DFT results

gas-phase abstraction Rh(EtCp)(chd) + H → Rh(cyclo[CH2CHCHCHCHCH])(EtCp) + H2, chd: 1,3-cyclohexadiene by PBE0-D3(BJ)//ωB97X-D3(BJ) (remark: the same calculation in ωB97M-V missed its lab check on transition metals' reaction enthalpies) => molar reaction enthalpy Δ_rH at T = 298 K -81.0 kJ/mol
addition channel of the gas-phase OsO4 + CH3OH reaction leading to OsO3(CH3O)(OH) by transition-state theory with Eckart tunneling on ωB97M-V//ωB97X-D3(BJ) (remark: not checked against measurements; may be far slower at low pressure) => log10 k at 100 °C (high-pressure limit, k in cm³ molecule⁻¹ s⁻¹) -27.8, log10 k at 200 °C (high-pressure limit, k in cm³ molecule⁻¹ s⁻¹) -24.8, log10 k at 300 °C (high-pressure limit, k in cm³ molecule⁻¹ s⁻¹) -22.9, log10 k at 400 °C (high-pressure limit, k in cm³ molecule⁻¹ s⁻¹) -21.4
amorphous In-Ga-Zn-O (In:Ga:Zn = 1:1:2), O atom (bonded to 1 In, 1 Ga and 2 Zn; 3.74 Å from the defect) at an O vacancy (charge +2; the missing O was bonded to 1 Ga and 3 Zn; nearest metals Zn at 2.1 Å, Zn at 2.3 Å, Ga at 2.9 Å, Zn at 2.9 Å and Zn at 3.4 Å) by r2SCAN (remark: not checked against measurements; a learned potential made the glass; without the cell's charged background, about 0.2 eV higher per unit of positive charge; with the core hole its sign may differ) => initial-state contribution to the O 1s binding energy shift from the average over O atoms in the defect-free film 0.18 eV, O 1s binding energy shift without final-state effects, relative to the same atom in the absence of the defect 0.10 eV
gas-phase ligand exchange Ru(acac)2(CO)2 + BH3 → RuH(acac)(CO)2 + BH2OC(CH3)(CHC(CH3)(O)), acac: acetylacetonate by PW6B95-D3(BJ)//ωB97X-D3(BJ) (remark: not checked against measurements) => enthalpy of the singlet transition state for step 2 of 2 relative to the separated reactants at 298 K -57.4 kJ/mol
HI* + O* → OH* + I* on CoSi2 (110), mixed Co–Si terminated surface by optB88-vdW//rev-vdW-DF2 (remark: not checked against measurements) => energy change of the surface reaction, each species adsorbed on its own -0.57 eV
isolated Ru adatom on Au(111) under 3% biaxial tensile strain by transition-state theory on RPBE with r2SCAN+rVV10's prefactor (remark: not checked against measurements; the adatom is metastable, as it's lower once it enters or rearranges the surface; probably depends on the cell's size; the prefactor is assumed, and may be tenfold off) => per-path rate constant for adatom exchange with a surface atom at 25 °C 9.2e+10 s⁻¹
In-Zn-O in the amorphous phase (In:Zn at. ratio 1:2), O atom (bonded to 1 In and 3 Zn; 2.90 Å from the defect) at an O vacancy (charge +2; the missing O was bonded to 1 In and 3 Zn; nearest metals Zn at 2.5 Å, In at 2.8 Å, Zn at 2.9 Å, Zn at 3.0 Å and Zn at 3.1 Å) by LAK on r2SCAN geometries (remark: such values missed their lab check; a learned potential made the glass; the sign means little, as η is near 1) => NQCC C_Q for ¹⁷O -2.34 MHz
uncovered, distorted (100) face of TaN in its cubic phase, surface Ta atom (bonded to 5 N, and to N of the adsorbate; 0.6 Å below the adsorbate-free surface's top heavy atom) beside intact adsorbed NH3, coverage 0.65 × 10¹⁴ cm⁻² by r2SCAN ΔSCF on r2SCAN+rVV10 geometries (remark: its lab check passed, but had no case like this; the thin slab distorts; the surface is metastable, as it has a lower form; the slab is probably too thin, so it may be 0.4 eV off) => ΔBE(Ta 4f7/2) vs. the substrate peak -0.13 eV, initial-state Ta 4f7/2 chemical shift referenced to the substrate signal -0.26 eV, relaxation contribution to the Ta 4f7/2 chemical shift with respect to the substrate peak 0.13 eV
reaction Sc(Me-amd)Cp2(g) + 2 SiHCl3(g) → ScSi(s) + SiCl4(g) + 5/2 CpH(g) + 1/4 C2H2(g) + HCN(g) + 5/4 H2(g) + 1/2 N2(g) + 2 HCl(g), Me-amd: N,N'-dimethylacetamidinate by ωB97M-V with measured sublimation enthalpies and rev-vdW-DF2's formation energy of the solid (remark: this method missed its lab check) => reaction enthalpy ΔH at T = 298 K 6.78 eV
CH2* scission to CH* + H* on Si-terminated IrSi (011) (axis convention b < a < c) precovered by 7.6 Si nm⁻², in-plane cell area 1.57 nm² by RPBE//rev-vdW-DF2 => activation energy (E_a) relative to the adsorbed reactant state 1.44 eV, activation barrier for the back reaction starting from separately adsorbed products 1.80 eV, change in transition-state energy from the clean surface, with both energies relative to the gas -0.84 eV
the aqueous cleavage of the Zr-O bond of Zr(OH)F2-OZr(OH)3 (a cluster model of ZrO2) by H2O2 (keeping its O-O bond), 3 further explicit waters, etchant at 1 mol/L, a path on which the metal first binds the new group by ωB97M-V/SMD//B3LYP-D4 (remark: this method missed its lab check; includes the metal's uptake of water; the metal may hold too few waters; forms with a further bridge, which can be much lower, were left out) => E_elec(RC) rel. to isolated reactants -149.8 kJ/mol, relative electronic energy of TS1 (Zr–O bond forming, separated reactants = 0) -141.4 kJ/mol, electronic energy of INT1 (scissile bond intact, new group other than water bound to the metal) relative to the isolated reactants -158.2 kJ/mol, electronic energy of TS2 (H transfer) relative to the separated reactants -156.0 kJ/mol, E_el(INT2) − E_el(separated reactants) with the bond intact and a new non-H2O ligand on the metal -181.8 kJ/mol, electronic energy of the third transition state (2 hydrogen transfers) with respect to the isolated reactants -122.3 kJ/mol
α-quartz silica, H interstitial defect paired with a vacancy on the Si sublattice, overall spin moment 1 μB when the defect charge is 0, 0 μB when it is -1, metastable arrangement when it is -1 by DD-r2SCAN (remark: other motions may carry the capture; one vibration describes it poorly; such barriers missed their lab check, and real ones can be far lower) => Marcus electron-capture barrier, q = 0 0.63 eV
amorphous In-Ga-Zn-O (In:Ga:Zn = 1:3:6), O atom (bonded to 4 Zn at 1.92 to 2.01 Å), defect-free, melt-quenched sample 5 by r2SCAN with semicore states (remark: such values missed their lab check; a learned potential made the glass) => NQCC C_Q for ¹⁷O 1.14 MHz
β-ZrF4(100) surface, ligand transfer F* + HCOOH → HCOO* + HF, which hands HCOO to a top Zr atom (originally bonded to 6 F), surface area of 1.54 nm² per cell by RPBE//r2SCAN+rVV10 (remark: not checked against measurements) => ΔE_ads before reaction (negative if bound) -0.53 eV, ΔE_rxn (separated reactants → adsorbed products, before desorption) 0.62 eV, energy of the separated products relative to the separated reactants, in the most stable surface configuration found 0.30 eV
shorted FeCAP made of (001)-oriented Pca21 Hf0.5Zr0.5O2 and W(110) electrodes, 8 cation planes thick, ordered alloy, bcc W strained to fit the film, abrupt single-domain model, polarization counted from cubic fluorite, with Sr in place of all the outermost cations and 1 O removed for each outermost cation at its top interface, polarized away from the top interface by HSE06 band edges on the r2SCAN+rVV10 line-up (remark: this method missed its lab check) => conduction-band offset from the electrode Fermi level (P away from the interface) 1.44 eV, Φ_n (P pointing toward the interface) 2.50 eV, hole Schottky barrier height with polarization pointing away from the interface 4.34 eV, hole injection barrier at the electrode to which the polarization points 3.28 eV
interstitial carbon at the commensurate interface between Ti(0001) and silicon-terminated CoSi2(111), one impurity atom per 0.86 nm², near-coincidence match of 7:12 surface cells, in-plane rotation 10.9°, misfit accommodated by straining the titanium -2.2% and -2.2% by r2SCAN (remark: not checked against measurements; an idealized interface, with no sites tried inside the Ti; the partner has distorted; it's nearly two separate defects in one place; the fracture surfaces are metastable; the host has moments that may be an artifact; the interface was relaxed in a higher electronic state; the conductor would break within itself first) => free-surface segregation energy from its most stable form, which pushes one Co off its site into an interstice, in bulk CoSi2 (negative if bound) (solute on the CoSi2 fracture surface) -1.07 eV
CH3 adsorbed on the Al-terminated NiAl(100) surface by optB88-vdW//rev-vdW-DF2 (remark: the same calculation in rev-vdW-DF2 missed its lab check on binding energies) => Gibbs adsorption energy within the harmonic approximation at 200 °C and 10 Pa -1.56 eV, Gibbs adsorption energy within the harmonic approximation at 300 °C and 10 Pa -1.33 eV, Gibbs adsorption energy within the harmonic approximation at 400 °C and 10 Pa -1.11 eV
In-Zn-O in the amorphous phase (In:Zn at. ratio 1:5), Zn atom (with a share of the trapped electrons; neighbours O at 1.94, 1.95 and 2.07 Å; nearest metal Zn at 2.42 Å; 4.34 Å from the defect) at interstitial H (charge -1; as a hydroxyl; nearest metals Zn at 2.4 Å, Zn at 2.4 Å, In at 2.6 Å, Zn at 2.7 Å and In at 2.9 Å) by r2SCAN (remark: such values missed their lab check; a learned potential made the glass; it may ionize in a larger cell; metals trap two of the electrons, and in HSE06 such forms are almost never as stable as charge +1) => ⁶⁷Zn quadrupole coupling constant (C_Q) -22.2 MHz, EFG asymmetry parameter η 0.37
tantalum disilicide (TaSi2) (P6222, #180), free-standing [10-10] NW (diameter 0.82 nm), 30 atoms/cell, cell formula Ta10Si20, 300 K, I ∥ wire axis by r2SCAN (remark: not checked against measurements) => ballistic conductance 2.63 G₀, Sharvin conductance per unit area 0.390 ×10¹⁵ S/m², ballistic G/A as a fraction of the bulk value 1.10, conductivity relative to bulk at the same constant relaxation time 0.925
CHOH adsorbed on Ru(0001) precovered with 1.9 chd per nm², 1.59 nm² cell, chd: 1,3-cyclohexadiene by RPBE//rev-vdW-DF2 (remark: the same calculation in rev-vdW-DF2 missed its lab check on clean surfaces; an adsorbed state may be short-lived; the clean surface's cell may differ in width) => ΔE_ads relative to the clean surface (positive = weaker adsorption) 0.16 eV
the reaction Hf(NH)I4* → Hf(HI)NI3* on Hf/N-terminated HfN(100) by r2SCAN+rVV10//rev-vdW-DF2 (remark: the same calculation in rev-vdW-DF2 missed its lab check; the path's real top is probably higher; only an estimate, as no saddle converged) => activation energy (E_a) relative to the adsorbed reactant state 2.19 eV
surface reaction SiCl2(CH3)2_ads → SiCl2CH3_ads + CH3_ads over Cu(111) by RPBE//rev-vdW-DF2 (remark: not checked against measurements) => energy change of the surface reaction, each species adsorbed on its own 1.09 eV
Ga-Zn-O in the amorphous phase (Ga:Zn at. ratio 1:5), O atom (neighbours Ga at 1.91 Å (which has 5 O), Zn at 1.93 Å (4 O), Zn at 2.05 Å (4 O), Zn at 2.08 Å (4 O); 2.76 Å from the defect) at interstitial H (charge -1; as H on metal; nearest metals Zn at 1.6 Å, Ga at 2.6 Å, Zn at 2.7 Å, Zn at 3.0 Å and Ga at 3.0 Å) by LAK on r2SCAN geometries (remark: such values missed their lab check; a learned potential made the glass; usually not the lowest form at this charge; includes a lasting rearrangement of the glass; the sign means little, as η is near 1) => NQCC C_Q for ¹⁷O 2.13 MHz, EFG asymmetry parameter η 0.99
SiH3Cl* dissociation to SiH3* and Cl* on the Co/Si-terminated CoSi(100) surface with 13.7 preadsorbed Si atoms per nm², in-plane cell area 1.17 nm² by rev-vdW-DF2 (remark: this method missed its lab check on clean surfaces' barriers) => activation energy (E_a) relative to the adsorbed reactant state 0.61 eV, activation barrier for the back reaction starting from separately adsorbed products 1.72 eV, apparent activation energy relative to the gas-phase reactant 0.25 eV
diffusion of subsurface P toward the Si-terminated Mo3Si(110) surface, 1.5 at./nm² of P, subsurface-to-surface migration between the most stable sites, starting depth up to 2.15 Å by r2SCAN+rVV10 on rescaled rev-vdW-DF2 geometries (remark: not checked against measurements; a host atom moved far off its site; metastable, as a structure with a displaced host atom lies lower; the saddle leads to a state with a displaced host atom; not the effective barrier, as the route passes a lower minimum that would trap the atom) => energy of the saddle point relative to the starting site, without zero-point energy 0.19 eV
bare β-Ga2O3(010), Si atom (in C3H9Si; bonded to 3 C, and to O of the surface) of reacted SiMe3Cl (split into C3H9Si (on O) and Cl (on Ga)), coverage 0.73 per nm² by r2SCAN+rVV10 (remark: the surface is metastable, as it has a lower form; other products may be lower) => d(Si–C) 1.87 Å, silicon–oxygen bond distance to the surface 1.70 Å, height relative to the topmost heavy atom of the surface before adsorption 1.8 Å
In-Ga-O in the amorphous phase (In:Ga at. ratio 1:5), O atom (bonded to 3 Ga; 3.62 Å from the defect) at interstitial H (charge +1; as a hydroxyl; nearest metals Ga at 2.3 Å, In at 2.4 Å, Ga at 2.5 Å, In at 2.7 Å and Ga at 2.8 Å) by HSE06 on r2SCAN geometries (remark: such values missed their lab check; a learned potential made the glass; the sign means little, as η is near 1) => NQCC C_Q for ¹⁷O 5.25 MHz
an As vacancy with added H near the interface of Al2O3 on Ga-terminated GaAs(001), 1.7 Å into the GaAs from interface 1, the upper cation-terminated (001) face of GaAs against Al2O3 by HISS (remark: one site in one model; includes a wider rearrangement of the stack; the passivant doesn't stay bonded at the defect; its depth differs with its charge; not checked against measurements) => dissociation energy for release of a free H atom, defect charge q = +3 in both initial and final states 1.44 eV, dissociation energy for release of a free H atom, defect charge q = +2 in both initial and final states 3.28 eV, dissociation energy for release of a free H atom, defect charge q = +1 in both initial and final states 2.34 eV, dissociation energy for release of a free H atom, defect charge q = 0 in both initial and final states 3.13 eV, binding energy relative to an isolated H atom (positive if bound) with the Fermi level at the valence band maximum of GaAs 2.77 eV, energy gain on capture of a neutral H atom from vacuum (Fermi level at the centre of the GaAs gap, positive if exothermic) 2.80 eV
Ga-Zn-O in the amorphous phase (Ga:Zn at. ratio 5:1), Zn atom (with a share of the trapped electrons; neighbours O at 2.00, 2.04 and 2.13 Å; nearest metal Ga at 2.60 Å; 1.6 Å from the defect) at an O vacancy (charge 0; the missing O was bonded to 1 Ga and 2 Zn; nearest metals Ga at 1.5 Å, Zn at 1.6 Å, Zn at 2.5 Å, Ga at 3.2 Å and Ga at 3.5 Å) by HSE06 ΔSCF on r2SCAN geometries (remark: not checked against measurements; a learned potential made the glass) => Zn 2p core-level shift (CLS) from the mean Zn binding energy in the pristine film 0.05 eV
2H-aluminum nitride, Hf substituting for Al paired with Hf substituting for Al, charge -2, atom: Hf with 5 N at 2.04 to 2.86 Å, part of the defect by r2SCAN ΔSCF (remark: such values missed their lab check, which had only other elements; the frozen core may make Hf's shifts 10 to 20% too large) => Hf 4f binding energy minus that of hafnium substituting for aluminum in charge state +1 -3.99 eV, Hf 4f initial-state CLS vs. Hf_Al (q = +1) -3.33 eV, final-state component of the Hf 4f CLS (vs. Hf_Al with q = +1) -0.66 eV
In-Zn-O in the amorphous phase (In:Zn at. ratio 1:1), Zn atom (bonded to 3 O; to 4 O without the defect; 1.42 Å from the defect) at an O vacancy (charge 0; the missing O was bonded to 1 In and 2 Zn; nearest metals Zn at 1.4 Å, Zn at 1.7 Å, In at 1.9 Å, Zn at 3.4 Å and Zn at 3.5 Å) by HSE06 on r2SCAN geometries (remark: such values missed their lab check; a learned potential made the glass; the sign means little, as η is near 1) => ⁶⁷Zn quadrupole coupling constant (C_Q) -16.2 MHz
amorphous In-Ga oxide (In:Ga = 1:2), O atom (bonded to 2 In and 2 Ga; 3.74 Å from the defect) at an O vacancy (charge +2; the missing O was bonded to 3 In and 1 Ga; nearest metals In at 2.3 Å, In at 2.3 Å, Ga at 2.5 Å, In at 2.9 Å and Ga at 3.6 Å) by HSE06 on r2SCAN geometries (remark: such values missed their lab check; a learned potential made the glass; includes a lasting rearrangement of the glass) => NQCC C_Q for ¹⁷O 3.54 MHz